When Ho1 Pt1 Sn1 (P-62m) is calculated with DFT-r2SCAN (remark: 4f moments left out), the magnetization M is 0.00 μB per atom. When Mg1 Pt7 (Fm-3m) is calculated with DFT-r2SCAN, the magnetization M is 0.00 μB per atom. When Li1 Sb1 Te2 (R-3m) is calculated with r²SCAN+rVV10, the magnetization M is 0.00 μB per atom. When In2 Mg1 Pm1 (Fm-3m) is calculated with r²SCAN+rVV10, the rigidity modulus is 11 GPa and the E is 32 GPa. When As1 P1 Si1 Zn1 (I2_12_12_1) is calculated with G₀W₀@r²SCAN (with r²SCAN's spin-orbit coupling added), the calculated lowest direct energy gap at the G0W0 level including spin–orbit interaction is 1.98 eV and the calculated direct QP gap minus fundamental QP gap (G_0W_0, SOC included) is 0.06 eV. We ran DFT-r2SCAN on Ga1 Mn1 V6 (Pm-3) and found that its magnetization M is 0.02 μB per atom. When B3 O6 Sc1 (Ibam) (temperature: 300) is calculated with DFT-HSE06, the largest principal value of the lattice thermal conductivity tensor at room temperature (HSE06, phonon BTE) is 9.23 W/m-K, the directionally averaged lattice thermal conductivity κL of the isotopically pure crystal at room temperature from the HSE06 phonon BTE is 6.50 W/m-K, the fractional four-phonon scattering rate Γ4/Γ_tot of heat-carrying phonons at room temperature from the HSE06 Boltzmann transport equation (BTE) is 8.9 %, the phonon mean free path at 50% cumulative lattice thermal conductivity at room temperature (BTE, HSE06) is 9.7 nm, the 300 K lattice thermal conductivity (LTC) along a from the Peierls–Boltzmann equation using HSE06 is 4.83 W/m-K and the κ_lat along the b axis at room temperature from the phonon Boltzmann equation in HSE06 is 4.96 W/m-K. When Nb3 S6 Te2 W1 (Imm2) is calculated with rev-vdW-DF2, the magnetization M is 0.00 μB per atom. When B2 O6 Pb1 Ti1 (R-3) is calculated with r²SCAN with independent particles and HSE06's gap, where absorption reaches 1 per μm (remark: by direct transitions alone, 0.19 eV above the indirect gap), the optical absorption edge taken at α = 1 μm⁻¹ is 4.28 eV. We ran rev-vdW-DF2 on beta-Mg2Si and found that its magnetization M is 0.00 μB per atom. When the Hf3AlC2 MAX phase (0001) surface is calculated with r²SCAN+rVV10, the surface energy is 2.28 J/m². We ran r²SCAN+rVV10, harmonic on chalcopyrite MgSiAs2 (I-42d) (element: Mg) and found that its r2SCAN-calculated lowest optical vibrational frequency at Γ (minus sign for imaginary modes) is 83 cm^-1, its highest Γ-point phonon frequency without LO-TO splitting (r2SCAN) is 396 cm^-1, its lowest wavenumber of the cell-doubling phonons calculated with r2SCAN (negative if imaginary) is 60 cm^-1, its softest unstable phonon frequency calculated with the r2SCAN functional (negative, or 0 if there is none) is 0 cm^-1, its highest phonon frequency calculated with r2SCAN is 429 cm^-1 and its ⟨ωph⟩ (r2SCAN) is 230 cm^-1. We ran r²SCAN+U on Co1 O6 Pt3 (Cmmm) and found that its rigidity modulus is 81 GPa and its E is 217 GPa. When As1 Cd2 P3 Si2 (C2) is calculated with DFT-r2SCAN, the lattice thermal conductivity along the a axis at room temperature from the Boltzmann transport equation with r2SCAN is 9.83 W/m-K, the κ_lat,b (300 K, BTE, r2SCAN) is 9.97 W/m-K, the lattice thermal conductivity along the c axis at room temperature (BTE, r2SCAN) is 10.44 W/m-K, the phonon MFP at 50% of cumulative κL at room temperature from the Boltzmann transport equation with r2SCAN is 363.2 nm, the mean κ_lat at room temperature with no phonon–isotope scattering (r2SCAN phonon BTE) is 10.20 W/m-K and the four-phonon scattering rate of heat-carrying phonons normalized to their total rate at room temperature (Boltzmann equation, r2SCAN functional) is 9.7 %. When Mg3TaIr4 (P4/mmm) is calculated with DFT-r2SCAN, the magnetization M is 0.00 μB per atom. When the In1 Sc1 Te2 (0001) surface (R-3m) is calculated with r²SCAN+rVV10, the surface energy is 0.28 J/m².